Calculated properties

1. GeO, sheet: HISS ionization potential 6.66 eV
2. Sn2PtSe6 (space group C2/m), freestanding sheet, 1L: optPBE-vdW ionization potential 5.83 eV